{"formula": "ordered ZrSn0.5Ge0.5O4", "sg": "I-42m", "xc": "PBE", "remark": "doubtful: the cell and its end members may not have kept one structure", "mixing energy relative to Zr3GeO8 and Sn3GeO8 in the I-42m structure [meV per atom]": 18.66}